First-principles data

Crystal; System; Method; Remark; Result
monoclinic (P21/c) Hf0.5Zr0.5O2 with Sc on 12.5% of the cation sites and compensating vacancies on 3.12% of the O sites; clamped to the polar phase's (111) plane at +2% biaxial strain, in its own lowest orientation, one quasi-random Hf14Zr14Sc4O62 cell; DFT (PBEsol); not checked against measurements; "shortest cell edge in the pseudocubic setting 4.961 Å; intermediate pseudo-cubic cell parameter 5.104 Å; longest pseudocubic lattice constant 5.309 Å"
OH-terminated wurtzite ZnO(0001) with a bridging hydroxyl density of 5.6 nm⁻²; reaction OH* + BuSH → SBu* + H2O (BuSH = butanethiol), 1.08 nm² supercell; HSE06-D3(BJ)//r2SCAN+rVV10; "not checked against measurements; the polar slab has an unscreened field"; "reaction energy to the adsorbed products, relative to the separated reactants -2.19 eV; energy of the separated products relative to the separated reactants -0.95 eV; ΔE, separated reactants → separated products, annealed surface -1.18 eV; energy required to desorb the gaseous product 1.24 eV"
aqueous reaction in which H2O2 combined with HCl oxidizes the silicon–silicon bond of SiH(SiH3)2-SiH3 (a molecular model of silicon); extra explicit H2O: 3, etchant: 1 M and preassociated, oxidation: single-step; ωB97M-V/SMD//B3LYP-D4; this method missed its lab check; "G(reactant complex) − G(separated reactants) at 25 °C 32.5 kJ/mol; Gibbs energy of the transition state relative to the separated reactants (2 Si-O bonds form, Si-Si breaks, O-O breaks and H transfer, 25 °C) 142.9 kJ/mol; Gibbs free energy of the product complex relative to the separated reactants at 25 °C -458.6 kJ/mol"
adsorbed NO on the Al/Sc-terminated (111) surface of Al3Sc; surface cell area 1.16 nm²; r2SCAN+rVV10//rev-vdW-DF2; not checked against measurements; "E_ads per adsorbate at 0.9 nm⁻² (average, negative = bound) -3.21 eV; E_ads per adsorbate at 3.4 nm⁻² (average, negative = bound) -3.27 eV"